DFT results

According to ωB97M-V//r2SCAN+rVV10, the reaction O-H* + SiMe3(NC4H8) → O-SiMe3* + pyrrolidine (first ligand exchange) on amorphous SiO2 with 4.1 OH per nm² (1.45 nm² cell) (remark: r2SCAN+rVV10 missed its lab check on barriers; a barrierless path may exist; one patch of a glass that a learned potential made; the saddle covers only part of the step) has a forward barrier from an intermediate state of 0.42 eV, a ΔE‡ measured from the infinitely separated reactants of -0.79 eV, a reverse barrier from the adsorbed products of 1.07 eV and an overall energy barrier including desorption (largest rise from any state to a later one) of 0.88 eV. At the rev-vdW-DF2//r2SCAN+rVV10 level, the reaction GeH2(g) → GeH2* (addition to dangling bonds; the Ge atom bridges the two sites) at neighbouring atoms of two dimers in one row (bare Si and bare Si) on clean Si(001)-2×1 (2.36 nm² cell) (remark: r2SCAN+rVV10 missed its lab check on barriers; a barrierless path may exist; a lower path may exist; a state with two lone dangling bonds may have a lower, spin-polarized form) shows an activation barrier from the adsorbed state of 0.83 eV, a ΔE‡ measured from the infinitely separated reactants of -1.82 eV and a barrier for the reverse reaction of 0.70 eV.